First-principles data

rutile VO2 (P42/mnm), spins alternating (110) planes / WC / density of states within about 0.4 eV of the Fermi level 0.708 states/eV per atom / largest spin moment on one atom 0.691 μB / energy relative to the ferromagnetic start 67.87 meV per V atom
ordered Hf₀.₂₅Zr₀.₅Ti₀.₂₅N (Fmmm) / DFT (LDA) / density of states within about 0.4 eV of the Fermi level 0.358 states/eV per atom